Calculated properties

## 2H-silicon carbide [P63mc], starting from the wurtzite structure
MACE-MPA-0 (machine-learned potential) results
total energy with respect to the P3m1 structure: 6.62 meV atom⁻¹